Simulation summary

Compound	Space group	Case	Method	Remark	Result
hexagonal La2O3	P-3m1	+3% uniaxial strain along [11-20], other dimensions held	PET-OMAD-S (machine-learned potential)	doubtful: it relaxed to a cell whose proportions differ from the given one's by over 8%	energy relative to the unstrained structure 11.78 meV/atom; σ_uniaxial (tensile > 0) 6.287 GPa
cubic Au3VSe4	P-43m	+1.5% biaxial strain in (110), no Poisson relaxation	r2SCAN	-	energy relative to the unstrained structure 2.799 meV/atom; average in-plane stress (tensile positive) 1.076 GPa
rhombohedral Al4C3	R-3m	+1.5% biaxial strain in the (11-20) plane	PET-OMAD-S (machine-learned potential)	-	energy relative to the unstrained structure 5.187 meV/atom; average in-plane stress (tensile positive) 4.781 GPa
Si2GeSn	Cm	-1.5% uniaxial strain along [010]	GFN1-xTB (tight binding)	-	energy relative to the unstrained structure 1.179 meV/atom; σ_uniaxial (tensile > 0) -1.120 GPa
triclinic PdPtSn2S8	P-1	biaxial ε∥ = +2.4%, (100) plane	r²SCAN+D3(BJ)	-	energy relative to the unstrained structure 13.34 meV/atom; average in-plane stress (tensile positive) 4.180 GPa
monoclinic AgSeO3	P2_1/m	biaxial ε∥ = +4.5%, (001) plane	MACE-MPA-0 (machine-learned potential)	-	energy relative to the unstrained structure 14.75 meV/atom; average in-plane stress (tensile positive) 3.403 GPa
tetragonal zirconium dioxide	-	shear strain of +3% between the [100] and [001] directions	PBEsol	-	energy relative to the unstrained structure 1.035 meV/atom; shear stress 0.996 GPa
chalcopyrite magnesium silicon phosphide	I-42d	+1% [110] uniaxial strain	PBEsol	-	energy relative to the unstrained structure 0.440 meV/atom; σ_uniaxial (tensile > 0) 0.677 GPa
rhombohedral ScGa2Al2N5	R3m	biaxial ε∥ = -0.5%, (0001) plane	PBEsol	-	energy relative to the unstrained structure 0.731 meV/atom; average in-plane stress (tensile positive) -2.042 GPa
rhombohedral MgZn4S3Se2	R3m	+1.2% [1-100] uniaxial strain	PET-OMat-S (machine-learned potential)	-	energy relative to the unstrained structure 0.761 meV/atom; σ_uniaxial (tensile > 0) 0.911 GPa
trigonal GaAl2As3	P3m1	biaxial ε∥ = +2%, (10-10) plane	GFN1-xTB (tight binding)	-	energy relative to the unstrained structure 6.022 meV/atom; average in-plane stress (tensile positive) 2.086 GPa
monoclinic indium(III) oxide	C2/m	-3% [100] uniaxial strain	r2SCAN	-	energy relative to the unstrained structure 3.889 meV/atom; σ_uniaxial (tensile > 0) -3.347 GPa